{"compound": "second intermediate in the aqueous cleavage of the Si-N bond of Si(NHSiH3)3-NH2 (a cluster model of silicon nitride) by HO2⁻ (keeping its O-O bond)", "system": "3 further explicit waters, etchant at 1 mol/L, associative path; at this point: adduct", "method": "B3LYP-D4/C-PCM", "angle between the newly bound group and the leaving group at the reaction center [degrees]": 89}
{"compound": "intermediate in the aqueous cleavage of the Zn-O bond of Zn(OH)(H2O)2-OGa(OH)2(H2O) (a cluster model of an oxide of In, Ga, Zn or Sn, such as IGZO or ITO) by HF", "system": "3 further explicit waters, etchant at 1 mol/L, a path on which the metal first binds the new group; at this point: with the bond whole and a new group other than water on the metal", "method": "B3LYP-D4/C-PCM", "angle between the newly bound group and the leaving group at the reaction center [degrees]": 94}